Task: estimate the PET-OMat-S (machine-learned potential) result for orthorhombic YReIr₂Si₂ (space group Cmmm).
Answer: frequency of the lowest Γ-point optical mode (negative values denote imaginary frequencies) 45.87 cm-1

Task: estimate the PET-MAD-S 1.6 (machine-learned potential) result for trigonal WSiC₂ (space group P3m1).
Answer: volume 11.4 Å³ per atom

Task: estimate the rev-vdW-DF2 result for rhombohedral AlPbTe (space group R3̄m).
Answer: electronic density of states near the Fermi level (within about 0.2 eV) 0.550 states/eV per atom

Q: What does DFT (r2SCAN) give for LiBiWO6 (space group Imma)?
A: The formation energy per atom is -1.65 eV atom⁻¹.